DFT results

r2SCAN+rVV10 gives Zr$_2$SiAsTe$_2$ (P$\bar{4}$m2, No. 115) a shear modulus of 36.3 GPa, an elastic modulus of 87.6 GPa, a ν of 0.21, a calculated density of 6.42 g/cm³, a K of 39.5 GPa and an elastic anisotropy index Aᵁ of 2.5.